Simulation summary

HSE06 gives the Cl_O–F_O center in alpha-aluminum oxide [R3̄c, no. 167] (charge +1, spin 1/2, about C1 symmetry, nucleus: Al with 4 O at 1.77 to 2.01 Å and 1 Cl at 2.18 Å, 2.56 Å from the atom with the most spin) (remark: this charge is never the stable one; the isotropic part lacks core polarization) an isotropic component of the aluminum-27 hyperfine interaction of 497 MHz and a ²⁷Al anisotropic hyperfine constant b (A∥ = a + 2b) of 25.1 MHz. HSE06 gives a Cr_Al center in wurtzite aluminum nitride [P6₃mc, no. 186] (charge 0, spin 3/2, about Cs symmetry, nucleus: Al with 4 N at 1.85 to 1.90 Å, 3.15 Å from the atom with the most spin, mean of 2 alike) (remark: the isotropic part lacks core polarization) an isotropic component of the aluminum-27 hyperfine interaction of 4.82 MHz and a ²⁷Al anisotropic hyperfine constant b (A∥ = a + 2b) of 0.55 MHz.